{"formula": "NiCo6Cr3H10", "sg": "C2/m", "xc": "r2SCAN", "calculated band gap [eV]": 0.00}
{"formula": "Nb3N4", "sg": "C2/m", "case": "ISPIN = 1", "xc": "r2SCAN", "calculated band gap [eV]": 0.00}
{"formula": "Al2ZnSi2", "sg": "P4_2/nmc", "xc": "r2SCAN", "calculated band gap [eV]": 0.00}
{"formula": "Cr4B", "sg": "P-4m2", "xc": "r2SCAN", "calculated band gap [eV]": 0.00}
{"formula": "Bi2YSbTe6", "sg": "P2_1/m", "xc": "r2SCAN+rVV10", "calculated band gap [eV]": 0.84}
{"formula": "Os2RaO6", "sg": "P-1", "xc": "HSE06", "calculated band gap [eV]": 1.47}
{"formula": "ScGeO5B", "sg": "P2_1/c", "xc": "r2SCAN+rVV10", "calculated band gap [eV]": 4.47}
{"formula": "RuGaO4", "sg": "P-42_1m", "xc": "HSE06", "calculated band gap [eV]": 1.43}